| formula | symmetry | case | functional | static dielectric constant |
|---|---|---|---|---|
| pyrite PtN2 | - | +0.75% uniaxial strain along [001] | r2SCAN meta-GGA | 19.7 |
| BaAl2O4 | Ama2, No. 40 | +1% biaxial strain in the (001) plane | GGA-PBEsol | 11.8 |
| half-Heusler TiFeTe | - | - | GGA-PBEsol | 36.9 |
| In3PO7 | R3m, No. 160 | - | GGA-PBEsol | 11.9 |